Computed values

compound; space group; system; theory; remark; result; experiment
LaCuPCl; R3m; -; DFT (PBE); -; energy of formation -1.0 eV/atom; -
CdHgSeTe; P3m1; -; PET-MAD-S 1.6 (machine-learned potential); -; volume 32 Å³/atom; -
zinc-blende CdS; F-43m; -; DFT (PBE); -; mean electron mass 0.12 m_e; CdS (phase not stated): electron mass = 0.21 m_e (averaged effective mass)
ordered W₀.₅Mo₀.₅O₃; P4mm; at 1.5 GPa; PBE0@PBE; -; calculated band gap 2.4 eV; -
RuCo₅; Amm2; +1.5% biaxial strain in the (100) plane; SevenNet-l3i5 (machine-learned potential); -; "energy relative to the unstrained cell 6.132 meV/atom; mean in-plane stress, positive in tension 5.516 GPa"; -
WCo₃Si₈; Cmmm; -; GFN1-xTB (tight binding); doubtful: it relaxed to a cell whose proportions differ from the given one's by over 8%; lowest optical phonon at the zone centre (negative if imaginary) -81.73 cm⁻¹; -
Mg₂SnSiN₄; I-4; -; vdW-DF-cx; -; hole mass (harmonic mean over directions) 1.058 m_e; -
TaSbO₅; I4mm; -; AM05; doubtful; hole mass (harmonic mean over directions) 1.470 m_e; -